{"compound": "CeCu2O10RuSr2Y", "space_group": "I4mm", "method": "r2SCAN+U", "V/N [Å³ per atom]": 12.4}
{"compound": "BiGaZn", "space_group": "F-43m", "method": "r2SCAN meta-GGA", "V/N [Å³ per atom]": 24.1}
{"compound": "Ag2BaSr2", "space_group": "P4/mbm", "method": "r2SCAN meta-GGA", "V/N [Å³ per atom]": 36.1}
{"compound": "Cs4F6Mn", "space_group": "R-3c", "method": "r2SCAN+U", "V/N [Å³ per atom]": 22.8}
{"compound": "InNiRhZn", "space_group": "F-43m", "method": "r2SCAN meta-GGA", "V/N [Å³ per atom]": 14.3}
{"compound": "Ga3Mg5", "space_group": "Fmmm", "method": "r2SCAN meta-GGA", "V/N [Å³ per atom]": 19.3}
{"compound": "AcAgF8K2", "space_group": "P-1", "method": "r2SCAN meta-GGA", "V/N [Å³ per atom]": 17.4}
{"compound": "LaNiPtGa2", "space_group": "P4/nmm", "method": "r2SCAN meta-GGA", "V/N [Å³ per atom]": 18.1}
{"compound": "Ag4Mg9Sc11", "space_group": "Cmmm", "method": "r2SCAN meta-GGA", "V/N [Å³ per atom]": 22.3}
{"compound": "MnN4Sr3", "space_group": "P1", "method": "r2SCAN meta-GGA", "V/N [Å³ per atom]": 16.5}
{"compound": "CuGe2Sc", "space_group": "Cmcm", "method": "r2SCAN meta-GGA", "V/N [Å³ per atom]": 17.0}
{"compound": "CdMn5Cl12", "space_group": "C2/m", "method": "r2SCAN+U+rVV10", "V/N [Å³ per atom]": 23.2}
{"compound": "As3La8PSe4", "space_group": "R-3m", "method": "r2SCAN+rVV10", "V/N [Å³ per atom]": 28.6}
{"compound": "MnPd3Zn12", "space_group": "P4/mmm", "method": "r2SCAN meta-GGA", "V/N [Å³ per atom]": 13.9}
{"compound": "Br4CsOW", "space_group": "C2", "method": "r2SCAN+U+rVV10", "V/N [Å³ per atom]": 29.2}
{"compound": "Ge5La2Ru3", "space_group": "Ibam", "method": "r2SCAN meta-GGA", "V/N [Å³ per atom]": 18.7}
{"compound": "C24H20Br2O6", "space_group": "P-1", "method": "r2SCAN+rVV10", "V/N [Å³ per atom]": 9.8}
{"compound": "H6NaSr2Tc", "space_group": "Fm-3m", "method": "r2SCAN meta-GGA", "V/N [Å³ per atom]": 12.0}
{"compound": "Mg5Ag6Al", "space_group": "Immm", "method": "r2SCAN meta-GGA", "V/N [Å³ per atom]": 17.6}
{"compound": "Ba2GaSn3", "space_group": "Cm", "method": "r2SCAN meta-GGA", "V/N [Å³ per atom]": 34.0}
{"compound": "Ag2CaZn10", "space_group": "Fmmm", "method": "r2SCAN meta-GGA", "V/N [Å³ per atom]": 16.2}
{"compound": "CaF11Ta2", "space_group": "Ibam", "method": "r2SCAN meta-GGA", "V/N [Å³ per atom]": 14.2}
{"compound": "Br3CrRb", "space_group": "P-1", "method": "r2SCAN+U+rVV10", "V/N [Å³ per atom]": 30.3}
{"compound": "Hf2MgSc", "space_group": "P4mm", "method": "r2SCAN meta-GGA", "V/N [Å³ per atom]": 22.9}
{"compound": "AgCoZn6", "space_group": "P-6m2", "method": "r2SCAN meta-GGA", "V/N [Å³ per atom]": 13.8}
{"compound": "Zr5Zn3", "space_group": "Cmmm", "method": "r2SCAN meta-GGA", "V/N [Å³ per atom]": 19.6}
{"compound": "AlNi2Y2", "space_group": "Immm", "method": "r2SCAN meta-GGA", "V/N [Å³ per atom]": 18.7}
{"compound": "Mg8PdRh2", "space_group": "C2/m", "method": "r2SCAN meta-GGA", "V/N [Å³ per atom]": 17.6}
{"compound": "MgNiPdSc", "space_group": "F-43m", "method": "r2SCAN meta-GGA", "V/N [Å³ per atom]": 15.8}
{"compound": "In3Bi", "space_group": "P4/mmm", "method": "r2SCAN+rVV10", "V/N [Å³ per atom]": 27.7}
{"compound": "TiIn2", "space_group": "Cmmm", "method": "r2SCAN meta-GGA", "V/N [Å³ per atom]": 20.2}
{"compound": "B2GdOs2", "space_group": "Fddd", "method": "r2SCAN meta-GGA", "V/N [Å³ per atom]": 14.7}